First-principles data

N5 Nb2 Ta2 V1 [P-6m2, no. 187], neutral niobium monovacancy, 40-atom host supercell, chemical potentials taken from the elemental phases | DFT-HSE06 (remark: doubtful: it includes the strain energy of another functional's geometry) | defect formation energy 4.8 eV
C2 Ga1 Ti4 [Cmcm, no. 63], neutral gallium-on-titanium antisite defect (14-fold site), 42-atom host supercell, chemical potentials taken from the elemental phases | r2SCAN+SOC | defect formation energy 1.9 eV
Co3 Cu1 Nb2 [R-3m, no. 166], neutral niobium monovacancy, 24-atom host supercell, chemical potentials taken from the elemental phases | OFR2 (remark: doubtful: it includes the strain energy of another functional's geometry) | defect formation energy 2.2 eV
Al2 As1 P1 [R3m, no. 160], neutral arsenic-on-phosphorus antisite defect (site 4 of 4), 48-atom host supercell, chemical potentials taken from the elemental phases | DFT-PBEsol | defect formation energy 0.3 eV
Mg2 Mn1 O6 Pb1 [R3, no. 146], neutral oxygen monovacancy (site 2 of 2), 40-atom host supercell, chemical potentials taken from the elemental phases | DFT-PBEsol | defect formation energy 1.9 eV
Cd3 Mg1 O6 Zn2 [Cm, no. 8], neutral cadmium-on-zinc antisite defect (site 1 of 2), 24-atom host supercell, chemical potentials taken from the elemental phases | DFT-r2SCAN | defect formation energy 1.2 eV
Ba2 Fe1 O6 Ti1 [Fm-3m, no. 225], neutral iron monovacancy, 40-atom host supercell, chemical potentials taken from the elemental phases | r2SCAN+rVV10 | defect formation energy 8.1 eV
NbW3Si8 [P4/mmm], neutral Si vacancy (site 4 of 4), 48-atom cell, from the pure elements | MS-B86bl (remark: doubtful: it includes the strain energy of another functional's geometry) | defect formation energy 2.9 eV
WTi3O8 [C2/m], neutral O vacancy (site 1 of 3), 36-atom cell, from the pure elements | DFT-HSE06 (remark: doubtful: it includes the strain energy of another functional's geometry) | defect formation energy 5.3 eV
PbBi2S4 [R-3m], neutral Bi interstitial, 28-atom cell, from the pure elements | DFT-r2SCAN (remark: doubtful: it includes the strain energy of another functional's geometry) | defect formation energy 2.7 eV
Bi1 Hf2 Na1 O6 [C2/m, no. 12], neutral sodium-on-hafnium antisite defect, 30-atom host supercell, chemical potentials taken from the elemental phases | SevenNet-0 (machine-learned potential) | defect formation energy 7.7 eV
Ga8P5Sb3 [R3], neutral P vacancy (site 1 of 3), 32-atom cell, from the pure elements | DFT-HSE06 (remark: doubtful: it includes the strain energy of another functional's geometry) | defect formation energy 1.7 eV
In5Ga3Te8 [I4/mmm], neutral Ga-on-Te antisite (next to 1 Ga and 5 In), 32-atom cell, from the pure elements | DFT-HSE06 (remark: doubtful: it includes the strain energy of another functional's geometry) | defect formation energy 1.0 eV
Ba2 Ni1 O4 [I4/mmm, no. 139], neutral barium self-interstitial, 35-atom host supercell, chemical potentials taken from the elemental phases | DFT-HSE06 (remark: doubtful: it includes the strain energy of another functional's geometry) | defect formation energy -0.3 eV
cesium strontium fluoride [P4/mbm, no. 127], neutral strontium monovacancy, 30-atom host supercell, chemical potentials taken from the elemental phases | SevenNet-l3i5 (machine-learned potential) | defect formation energy 12.4 eV
ScGa2AlN4 [Cmmm], neutral Sc vacancy, 32-atom cell, from the pure elements | DFT-r2SCAN | defect formation energy 9.0 eV
berndtite (tin(IV) sulfide) [P-3m1, no. 164], neutral sulfur-on-tin antisite defect, Sn-rich environment, 27 atoms per supercell | MACE-MPA-0+D3(BJ) (machine-learned potential) | defect formation energy 3.9 eV
Al1 In2 P1 Sb2 [P3m1, no. 156], neutral phosphorus monovacancy (next to 4 In), 48-atom host supercell, chemical potentials taken from the elemental phases | PBEsol+D3(BJ) (remark: doubtful: it includes the strain energy of another functional's geometry) | defect formation energy 1.8 eV
aluminum monoxycarbide [P-4m2, no. 115], neutral carbon monovacancy, 32-atom host supercell, chemical potentials taken from the elemental phases | MS1 | defect formation energy 2.6 eV
Al4 Sc1 Ta1 [F-43m, no. 216], neutral tantalum monovacancy, 24-atom host supercell, chemical potentials taken from the elemental phases | r2SCAN+rVV10 (remark: doubtful: it includes the strain energy of another functional's geometry) | defect formation energy 1.8 eV
Pt13Ag3 [P-6m2], neutral Pt vacancy (next to 2 Ag and 10 Pt), 48-atom cell, Pt-rich | DFT-HSE06 (remark: doubtful: it includes the strain energy of another functional's geometry) | defect formation energy 1.2 eV
Ta2 V3 W1 [R-3m, no. 166], neutral vanadium-on-tungsten antisite defect, 24-atom host supercell, chemical potentials taken from the elemental phases | r2SCAN+D3(BJ)-ATM | defect formation energy 0.3 eV
Ca1 La3 Se4 [Cmmm, no. 65], neutral selenium self-interstitial, 32-atom host supercell, chemical potentials taken from the elemental phases | r2SCAN+D3(BJ)-ATM+SOC (remark: doubtful: it includes the strain energy of another functional's geometry) | defect formation energy 0.4 eV
N3 Ti2 Zr1 [P-3m1, no. 164], neutral zirconium monovacancy, 48-atom host supercell, chemical potentials taken from the elemental phases | DFT-HSE06 (remark: doubtful: it includes the strain energy of another functional's geometry) | defect formation energy 2.6 eV